## Y₆BiO₁₂ (R3̄)
r²SCAN+SOC results
mean atomic volume: 13.9 Å³ per atom

## HfTiNb₂Ge₂ (I4mm)
DFT (r2SCAN) results
enthalpy of formation: -0.63 eV/atom

## Sn3SeTe2 (P-3m1)
PET-OMAD-S (machine-learned potential) results
mean atomic volume: 29.3 Å³ per atom

## Tl₂Ga₂S₃Se (Cm)
r²SCAN+rVV10 results
density ρ: 5.827 g/cc
average nearest-neighbor distance: 2.467 Å
unit-cell parameter a: 17.14 Å
unit cell dimension b: 3.774 Å
c-axis lattice parameter: 6.546 Å
∠(a, c) of the conventional cell: 103.2 °

## MoS₃ (Pbcn)
HISS results
remark: doubtful: it relaxed to a cell whose proportions differ from the given one's by over 8%
calculated band gap: 2.62 eV

## CaMgS₂ (P4/mmm)
r²SCAN+D4 results
enthalpy of formation: -2.04 eV/atom

## CaIn₂P₂ (R3̄m), same cell size and shape as SrIn₂P₂
DFT (r2SCAN) results
calculated minimum direct band gap: 0.644 eV

## BaSrFe₄P₂As₂ (Amm2)
PET-OMat-S (machine-learned potential) results
VRH shear modulus G: 44.86 GPa
VRH Young's modulus: 112.3 GPa
highest Gamma-point phonon wavenumber of the calculated cell: 396.8 cm⁻¹
excess enthalpy over a mechanical mixture of I4mm SrFe₂PAs and I4mm BaFe₂PAs: 9.417 meV/atom
polycrystalline Poisson's ratio ν (Hill average): 0.252
longitudinal wave velocity of the polycrystalline aggregate: 4.750 km/s